Calculated properties

amorphous multicomponent oxide with In, Ga and Zn cations in a mole ratio of 5:1:6, O atom (neighbours In at 2.08 Å (which has 5 O), Ga at 2.09 Å (5 O), In at 2.12 Å (5 O), Zn at 2.14 Å (5 O)), no defects, quench #4, broadening = 1 eV, energy calibrated to expt. ZnO peak
functional: r2SCAN with half a core hole
remark: such values missed their lab check; a learned potential made the glass
onset energy of the oxygen K-edge NEXAFS spectrum at the 0.25 Mb level: 531.97 eV
center of gravity of the O K-edge absorption from 528 to 548 eV: 538.63 eV
O K-edge XAS peak position (1st of 3 peaks): 535.4 eV
O K-edge absorption peak energy (2nd of 3 peaks): 539.7 eV
E_peak (O K-edge absorption, peak 3 of 3): 544.1 eV

bare TiN(100) versus amorphous SiO₂ with 4.1 OH per nm², initial uptake of WF6 after the inhibitor aniline (100 Pa; a layer with a one-molecule gap in each cell wherever it stays), 10 Pa precursor partial pressure
functional: transition-state theory on optB88-vdW//r2SCAN+rVV10 (no better than guessing on published processes)
remark: r2SCAN+rVV10 missed its lab check on sticking probabilities; first steps on ideal surfaces, not a film's selectivity; one patch of a glass that a learned potential made; the slab has a lower form; this approach missed its lab check on selectivity; uptake on TiN(100) is rough
decimal log of the ratio of uptake rates on TiN(100) and on SiO₂ at 250 °C: 6.2
decimal log of the ratio of uptake rates on TiN(100) and on SiO₂ at 400 °C: 5.5
decimal log of the ratio of uptake rates on TiN(100) and on SiO₂ at 550 °C: 4.8

an adlayer of SiH3 on Co/Si-terminated CoSi(100), 1.17 nm² cell
functional: rev-vdW-DF2
work function at a coverage of 0.9 per nm²: 4.77 eV
q_Bader per adsorbate (average, 0.9 nm⁻²): 0.06 e
work function at a coverage of 1.7 per nm²: 4.75 eV
q_Bader per adsorbate (average, 1.7 nm⁻²): 0.07 e
work function at a coverage of 3.4 per nm²: 4.70 eV
q_Bader per adsorbate (average, 3.4 nm⁻²): 0.07 e

Mo-Al compound Mo₃Al (Pm3̄n, No. 223), randomly located aluminum vacancy defects (V_Al), defect-to-lattice-site ratio 6.2:100, corresponding to 25% of the aluminum positions
functional: PBEsol
minimum interatomic distance r_min for Al-Al pairs: 4.11 angstrom
minimum interatomic distance r_min for Al-Mo pairs: 2.70 angstrom
minimum interatomic distance r_min for Mo-Mo pairs: 2.36 angstrom

m-HfO₂, Cr on the Hf site (CrHf), charge -2, spin 2, about C1 symmetry, nucleus: Cr with 4 O at 1.98 to 2.13 Å, part of the defect and with the most spin
functional: PBEsol on HSE06 geometries
Voronoi atomic spin population ρ: 3.593 electrons

NEt3 adsorbed on amorphous SiO2 with 4.1 OH per nm², coverage 0.69 per nm², intact
functional: r2SCAN+rVV10
remark: one small patch, and a learned potential made the glass; the surface is metastable, as it has a lower form; at best metastable, as a reacted form is lower in r2SCAN+rVV10
shortest O-H···N hydrogen bond length, from surface H to acceptor N: 1.54 angstrom
largest change in C-N bond length on adsorption: 0.017 angstrom
largest change in C-H bond length on adsorption: -0.014 angstrom

bare Pt(111), tricarbonyl(2,3-dimethylbutadiene)ruthenium adsorbed, 1.07 nm² cell, gas at 10 Pa
functional: transition-state theory on r2SCAN+rVV10
remark: its electronic state is in doubt; the adsorbed molecule has a nearly broken bond
base-10 logarithm of the equilibrium fractional coverage of the intact adsorbate at 250 °C, without reactions: 0.0

one W atom on free-standing graphene with a four-atom hole (one C and its three neighbours) whose 6 rim atoms each carry one H
functional: RPBE on r2SCAN+rVV10 geometries
remark: the same calculation in r2SCAN+rVV10 missed its lab check; a lower state that displaces an atom of the sheet isn't counted
binding energy at the global-minimum site with respect to the free atom, positive if bound: 1.91 eV
energy at the most stable site relative to an adatom on the pristine sheet: -1.86 eV

isolated neutral S–Mo atom pair, lowest-lying state found, measured from the free-atom dissociation limit
functional: scalar-relativistic PBE0
remark: not checked against measurements
energy relative to the separated atoms at R = 1.8 Å: -1.700 eV
energy relative to the separated atoms at R = 2 Å: -3.435 eV

the gas-phase dissociative ionization e⁻ + Co(CO)(NO) → Co(NO)⁺ + CO + 2 e⁻
functional: PBE0-D3(BJ)//ωB97X-D3(BJ)
remark: not checked against measurements
minimum energy thermochemically required for the reaction at 0 K: 9.17 eV

the reaction Mo((CH3)3CN)2(N(CH3)2)2* → Mo((CH3)3CN)2(CH3NCH2)(N(CH3)2)* + H* on Mo(110) precovered with 4.6 O per nm², 1.75 nm² cell
functional: RPBE//rev-vdW-DF2
remark: the reactant is unbound in this method, so this means little
reaction barrier measured from the adsorbed reactant: 0.50 eV

chlorine-covered silicon (001)-2×1 surface with a single subsurface germanium atom immediately under the reacting site, reaction SiH4(g) + Cl* → H* + SiH3Cl(g) (exchange with a surface group; the two bonds swap partners) at a surface Si atom, surface cell area 2.36 nm²
functional: r2SCAN+rVV10
TS distance between the H and Si atoms that become bonded: 1.62 angstrom
TS distance between the Si and Cl atoms that become bonded: 2.45 angstrom
transition-state interatomic distance of the H–Si bond broken in the reaction: 1.71 angstrom
transition-state interatomic distance of the Si–Cl bond broken in the reaction: 2.41 angstrom
lower bound on the magnitude of the imaginary frequency at the transition state: 315 cm⁻¹

diamond cubic Si (Fd-3m), interstitial Re, charge -1, spin 1, about Td symmetry, nucleus: Si with 4 Si at 2.35 to 2.36 Å, 4.49 Å from the atom with the most spin, mean of 12 alike
functional: HSE06
remark: sensitive to the k-mesh; the isotropic part lacks core polarization
Si-29 contact hyperfine constant: -12.1 MHz
silicon-29 dipolar hyperfine coupling constant (A∥ − A_iso)/2: -0.22 MHz

Ni-Al compound NiAl (Pm3̄m, No. 221), isolated 4.05 nm thick (110) slab, 20-layer slab
functional: RPBE on rescaled r2SCAN geometries
remark: this method missed its lab check on elements' work functions
work function: 4.64 eV

cleavage of cyclo[CH(SiH₃)CHCHCHCH]* into C5H5* and SiH₃* on the Si-terminated (101̄1) facet of hexagonal-phase MoSi₂
functional: harmonic transition-state theory on RPBE//rev-vdW-DF2
remark: the surface itself rearranges
log10 of the forward rate constant in s⁻¹ at 200 °C: -6.9
log10 of the forward rate constant in s⁻¹ at 300 °C: -3.5
log10 of the forward rate constant in s⁻¹ at 400 °C: -1.1
log₁₀(k_−1/s⁻¹), reverse step, per site with θ = 1 for each reacting adsorbate, T = 300 °C: -4.3
base-10 logarithm of the reactive sticking coefficient at 300 °C: -20.2

amorphous In-Ga-Zn oxide (In:Ga:Zn = 1:3:6), O atom (bonded to 2 In, 1 Ga and 1 Zn; 2.62 Å from the defect) at interstitial H (charge -1; as a hydroxyl; nearest metals Zn at 2.4 Å, Zn at 2.7 Å, In at 2.7 Å, In at 2.7 Å and In at 2.8 Å)
functional: r²SCAN
remark: such values missed their lab check; a learned potential made the glass; metals trap two of the electrons, and in HSE06 such forms are almost never as stable as charge +1; includes a lasting rearrangement of the glass
nuclear quadrupole coupling constant C_Q of ¹⁷O: 1.49 MHz
η (EFG): 0.83

the reaction CH3C(CH3)NCH* → CH3C(CH2)NCH* + H* on Si-terminated CoSi2(111)
functional: rev-vdW-DF2
transition-state C–H bond length for the bond being broken: 1.66 angstrom
ν‡ (magnitude of the imaginary frequency, fixed slab): 1016 cm⁻¹
net QTAIM charge on the adsorbate in the transition state: -1.32 e
ΔZPE‡ (forward): -0.20 eV

Zr-Be compound Zr₂Be₁₇ (R3̄m, No. 166), after r2SCAN structural relaxation
functional: LAK
average Fermi velocity: 6.73 ×10⁵ m/s

4H-SiC, pair made of a Si antisite on the C site and a native C interstitial (Si(C)–Cᵢ), 4H polytype, charge 0, C1 symmetry, atom: the defect's C, with 1 C and 3 Si as neighbours
functional: r²SCAN
ω_E (stiffest axis, all other atoms clamped): 1103 cm⁻¹
Einstein wavenumber along the intermediate principal axis (all other atoms fixed): 781 cm⁻¹
single-atom vibrational frequency in the softest direction with all other atoms frozen: 210 cm⁻¹

amorphous InGaZnO4, O atom (bonded to 1 In, 1 Ga and 1 Zn; 3.19 Å from the defect) at interstitial H (charge -1; as H on metal; nearest metals Zn at 1.6 Å, Zn at 1.8 Å, Ga at 2.6 Å, Zn at 2.7 Å and In at 3.2 Å)
functional: r²SCAN
remark: such values missed their lab check; a learned potential made the glass; usually not the lowest form at this charge
nuclear quadrupole coupling constant C_Q of ¹⁷O: 5.09 MHz
η (EFG): 0.70

a shorted capacitor of tetragonal (P4mm) KNbO3 (001) between Al(001) electrodes, 16 cation planes thick, ending in NbO2 below and KO above, fcc Al strained to fit the film, abrupt single-domain model, polarized away from the top interface
functional: LDA on r2SCAN+rVV10 geometries
remark: the same calculation in HSE06 missed its lab check; an electrode reconstructed; sensitive to the k-mesh; carriers spilled into the film in r2SCAN+rVV10, so barriers and fields reflect a pinned band edge, not the interface
electron Schottky barrier height with polarization pointing away from the interface: -0.13 eV
electron barrier Φ_e at the interface with positive bound polarization charge: -0.44 eV
p-type SBH (polarization away from the interface): 1.65 eV
depth of the valence-band maximum below the electrode Fermi level (P toward the interface): 1.96 eV

reaction AlH(N(CH3)2)2* → Al(N(CH3)2)2* + H* on Al-terminated Al3Ta(110)
functional: optB88-vdW//rev-vdW-DF2
remark: this method puts whole depositions too far uphill
reaction energy at infinite separation of the adsorbed species: 0.80 eV

Y substituting for Hf paired with an O vacancy at the 180° domain wall on (110) in polar orthorhombic (Pca2₁) Hf₀.₅Zr₀.₅O₂, tetragonal distortion pattern reversed, polar layers aligned, cation layers alternating along c, charge state +1, defect pair at (0, 0, 0) and (0.25, -0.25, -0.25) in the nonpolar parent cell, 3-fold coordinated O site, wall area 74 Å² per pair
functional: HSE06 on r2SCAN+rVV10 geometries
remark: not checked against measurements; the defect changes its form as the wall passes; a layer can be half reversed, so the wall's places are only nominal; the wall slides freely from some places; the wall is held partway through a step, so it depends on the defects' spacing; uncorrected for its images' field, which can attract the wall
defect binding energy at the domain wall, where positive values favour binding: 0.743 eV

organosilicate glass (SiCOH) with 25% of its bridges as Si-CH₂-Si (Si₃₂C₁₆O₄₈H₃₂ model), reaction Si-C + NH3 → Si-NH2 + H-C of one molecule with one Si-C bond, 1.86 Å bond selected for a low-energy activated complex, first shell of 2 O and 2 C for the attacked Si, 2 H and 2 Si for the leaving C, Si–C–neighbor angles 105°, 106°, 126°
functional: r2SCAN on r2SCAN+rVV10 geometries
remark: barely checked against measurements; the glass is a bond-switching model; probably about 0.2 eV too low, to judge by coupled cluster on molecules
transition-state energy relative to the gas-phase molecule and pristine glass: 1.86 eV
E_a (from the molecule's lowest state next to the bond): 2.06 eV